Calculated properties

We ran rev-vdW-DF2 on PF2O/Pt(111) (remark: this method missed its lab check) and found that its formation energy (gas-phase reference states: H2O, PH3, HF, H2) is -2.63 eV. When adsorbed AlH(N(CH3)3) on Cu(111) is calculated with rev-vdW-DF2 (remark: this method missed its lab check; some starts fell apart, so it may be short-lived), the formation energy relative to Al(s), CH4(g), NH3(g) and H2(g) is 1.32 eV. When CH2CCHC/Ru(10-15) is calculated with optB88-vdW//rev-vdW-DF2 (remark: the same calculation in rev-vdW-DF2 missed its lab check), the formation energy (reference species: CH4(g), H2(g)) is 3.10 eV. We ran optB88-vdW//rev-vdW-DF2 on CH3NHCH2/W(110) (remark: the same calculation in rev-vdW-DF2 missed its lab check) and found that its E_f [CH4(g)/NH3(g)/H2(g) reference] is 0.52 eV. We ran HISS on a-HfO2/a-Al2O3 interface with a nearby oxygen vacancy (3.1 Å into the amorphous Al2O3 from interface 2, at a site bonded to 3 Al, Fermi level at the VBM of amorphous HfO2, against O2 molecules) (remark: one site in one model; not checked against measurements) and found that its ΔEf, charge state +1 is 2.51 eV and its ΔEf, charge state 0 is 6.69 eV. When Ir(CH2CHCH2)2(CH2CHCH)/Ir(211) is calculated with RPBE//rev-vdW-DF2 (remark: the same calculation in rev-vdW-DF2 missed its lab check; some starts fell apart, so it may be short-lived), the formation energy w.r.t. Ir(s) + CH4(g) + H2(g) is 8.91 eV. We ran r²SCAN on amorphous In2O3 with one added water molecule (intact or forming two hydroxyl groups) (mean over sites beside voids, Fermi level at the conduction band minimum, against water vapour) (remark: a learned potential made the glass; not checked against measurements, and a related check on crystals missed; without dispersion) and found that its formation energy (charge 0, as two hydroxyls) is -1.50 eV and its formation energy (charge 0, as a whole molecule) is -0.72 eV. We ran HSE on an O vacancy near the interface of amorphous Al2O3 on amorphous In3GaZn2O8 (5.2 Å into the amorphous Al2O3 from interface 2, at a site bonded to 3 Al, Fermi level at the VBM of amorphous In3GaZn2O8, against O2 molecules) (remark: one site in one model; the defect moves or rebonds away from this site; a lower structure may be missing; not checked against measurements) and found that its ΔEf, charge state +2 is -1.48 eV. We ran HISS on oxygen vacancy (V_O) in the vicinity of the SiO2/Si(001) interface (3.1 Å into the amorphous SiO2 from interface 2, at a site bonded to 2 Si, Fermi level at the VBM of Si, against O2 molecules) (remark: one site in one model; the defect moves or rebonds away from this site; not checked against measurements) and found that its ΔEf, charge state -1 is 9.03 eV and its ΔEf, charge state -2 is 11.73 eV. We ran r2SCAN+rVV10//rev-vdW-DF2 on atomic N surface species on the Si-terminated (10-12) face of NbSi2 (remark: the same calculation in rev-vdW-DF2 missed its lab check; the surface itself rearranges) and found that its formation energy (reference species: NH3(g), H2(g)) is -0.27 eV. We ran r2SCAN+rVV10//rev-vdW-DF2 on atomic H adsorbed on Rh(111) precovered with 1.9 (EtCp) per nm² (1.57 nm² cell) (remark: the same calculation in rev-vdW-DF2 missed its lab check on clean surfaces; the slab's lower magnetic state isn't used) and found that its formation energy referenced to gas-phase H2 is -0.60 eV. We ran HSE on a-Al2O3/a-InGaZn4O7 interface with a nearby oxygen vacancy (3.9 Å into the amorphous Al2O3 from interface 2, at a site bonded to 4 Al, Fermi level at the VBM of amorphous InGaZn4O7, against O2 molecules) (remark: one site in one model; not checked against measurements) and found that its ΔEf, charge state +1 is 2.78 eV and its ΔEf, charge state 0 is 6.32 eV. We ran HSE06 (relaxed in HSE06) on N on O's site in amorphous In-Ga-Zn oxide (In:Ga:Zn = 3:1:2) (at an O site originally bonded to In at 2.07 Å, In at 2.13 Å, In at 2.15 Å, Fermi level at the conduction band minimum, against ½N2 and ½O2) (remark: a learned potential made the glass; not checked against measurements, and a related check on crystals missed; one site in one model) and found that its ΔEf (charge 0) is 4.59 eV and its ΔEf (charge -1) is 4.93 eV. When Al(N(CH3)2)Cp adsorbed on Al-terminated RuAl(100) is calculated with RPBE//rev-vdW-DF2 (remark: the same calculation in rev-vdW-DF2 missed its lab check), the formation energy relative to Al(s), CH4(g), NH3(g) and H2(g) is 8.24 eV. When SiBr2CH3(ads) on Si-terminated WSi2(112), tetragonal phase is calculated with rev-vdW-DF2 (remark: this method missed its lab check; some starts fell apart, so it may be short-lived), the formation energy (gas-phase reference states: CH4, SiH4, HBr, H2) is -2.67 eV. We ran rev-vdW-DF2 on TiBr2 adsorbate on the silicon-terminated (111) face of TiSi2 in the C54 structure (remark: this method missed its lab check) and found that its formation energy w.r.t. Ti(s) + HBr(g) + H2(g) is -3.79 eV. We ran r²SCAN on interstitial O in amorphous In-Zn-O with an In/Zn atomic ratio of 2/1 (at a site where it rests at charge 0 as a peroxide ion, with O bonded to In at 2.07 Å, In at 2.37 Å, and O bonded to Zn at 2.02 Å, In at 2.26 Å, In at 2.28 Å, Fermi level at the conduction band minimum, against ½O2) (remark: a learned potential made the glass; not checked against measurements, and a related check on crystals missed; one site in one model; includes a lasting rearrangement of the glass) and found that its ΔEf (charge -2) is -0.58 eV. We ran HSE06 (relaxed in HSE06) on interstitial F in a non-crystalline In-Ga-Zn mixed oxide (In:Ga:Zn = 4:2:3 by moles of metal) (at a site where it rests at charge -1 as a fluoride ion, with F bonded to Ga at 2.14 Å, In at 2.16 Å, Fermi level at the conduction band minimum, against ½F2) (remark: a learned potential made the glass; not checked against measurements; one site in one model) and found that its ΔEf (charge -1) is -3.50 eV. When H interstitial near the amorphous Al2O3/amorphous InGaZnO4 interface (6.5 Å into the amorphous InGaZnO4 from interface 2, bonded to 1 O at charge +1, bonded to 2 Zn at charge -1, Fermi level at the VBM of amorphous InGaZnO4, against H2 molecules) is calculated with HISS (remark: one site in one model; not checked against measurements), the ΔEf, charge state +1 is -3.83 eV and the ΔEf, charge state -1 is 4.64 eV. We ran rev-vdW-DF2 on adsorbed MoO2(HBr)(NH) on β-phase Mo2N(001) with a mixed Mo–N termination (remark: this method missed its lab check; some starts fell apart, so it may be short-lived) and found that its formation energy relative to Mo(s), HBr(g), NH3(g), H2O(g) and H2(g) is -2.80 eV. When F on O's site in amorphous In-Zn oxide (In:Zn = 1:1) (at an O site originally bonded to Zn at 1.86 Å, Zn at 1.88 Å, In at 2.07 Å, Fermi level at the conduction band minimum, against ½F2 and ½O2) is calculated with HSE (remark: a learned potential made the glass; not checked against measurements; one site in one model), the ΔEf (charge +1) is -0.92 eV and the ΔEf (charge -1) is 0.34 eV. When interstitial H in a non-crystalline In-Ga-Zn mixed oxide (In:Ga:Zn = 2:2:1 by moles of metal) (mean over sites, Fermi level at the conduction band minimum, against ½H2) is calculated with HSE (remark: a learned potential made the glass; not checked against measurements; some of its traps are shallow in r2SCAN, and may ionise in a larger cell), the ΔEf (charge -1) is 0.61 eV. We ran HSE on interstitial H in amorphous Ga-Zn oxide (Ga:Zn = 1:1) (mean over sites, Fermi level at the conduction band minimum, against ½H2) (remark: a learned potential made the glass; not checked against measurements) and found that its ΔEf (charge +1) is -0.09 eV and its E_f (q = -1, hydride only at q = -1) is 0.58 eV. We ran HSE on oxygen vacancy in amorphous indium–gallium oxide (In:Ga atomic ratio 1:5) (mean over 16 sites with 3 Ga around the O site, Fermi level at the conduction band minimum, against ½O2) (remark: a learned potential made the glass; not checked against measurements) and found that its ΔEf (charge 0) is 3.87 eV.